Calculated properties

HSE06 on r2SCAN+rVV10 geometries predicts that ZrO<sub>2</sub>, tetragonal, S.G. P42/nmc (clamped to the polar phase's (011) plane at -3% biaxial strain, in its own lowest orientation) (remark: not checked against measurements) has a highest filled level relative to the polar Pca21 film's (aligned at the anions) of -0.23 eV and a lowest empty level relative to the polar Pca21 film's (aligned at the anions) of -0.12 eV.

HSE06 on r2SCAN+rVV10 geometries predicts that tetragonal (P42/nmc) ZrO2 with uncompensated vacancies on 3.12% of the O sites (clamped to the polar phase's (111) plane at -2% biaxial strain, in its own lowest orientation, Zr32O62 cell) (remark: not checked against measurements) has a highest filled level relative to the polar Pca21 film's (aligned at the anions) of 0.55 eV and a lowest empty level relative to the polar Pca21 film's (aligned at the anions) of 0.14 eV.

HSE06 on r2SCAN+rVV10 geometries predicts that the polar Pca2₁ phase of Hf<sub>0.5</sub>Zr<sub>0.5</sub>O<sub>2</sub> with 12.5 cat.% Sc and compensating vacancies on 3.12% of O sites (clamped to the polar phase's (001) plane at +2% biaxial strain, in its own lowest orientation, one quasi-random Hf14Zr14Sc4O62 cell) (remark: not checked against measurements) has a highest filled level relative to the polar Pca21 film's (aligned at the anions) of -0.01 eV and a lowest empty level relative to the polar Pca21 film's (aligned at the anions) of 0.00 eV.

HSE06 on r2SCAN+rVV10 geometries predicts that La-doped m-ZrO<sub>2</sub> (P21/c), 6.25 cat% La, with 1.56% compensating O vacancies (clamped to the polar phase's (001) plane at +1% biaxial strain, in its own lowest orientation, one quasi-random Zr30La2O63 cell) (remark: not checked against measurements) has a highest filled level relative to the polar Pca21 film's (aligned at the anions) of -0.06 eV and a lowest empty level relative to the polar Pca21 film's (aligned at the anions) of 0.10 eV.

HSE06 on r2SCAN+rVV10 geometries predicts that the antipolar Pbca phase of Hf<sub>0.5</sub>Zr<sub>0.5</sub>O<sub>2</sub> with Sr substituted on 3.12% of the cation sites and 1.56% of the O sites vacant for charge compensation (clamped to the polar phase's (001) plane at +1% biaxial strain, in its own lowest orientation, one quasi-random Zr16Hf15SrO63 cell) (remark: not checked against measurements) has a highest filled level relative to the polar Pca21 film's (aligned at the anions) of -0.11 eV and a lowest empty level relative to the polar Pca21 film's (aligned at the anions) of 0.36 eV.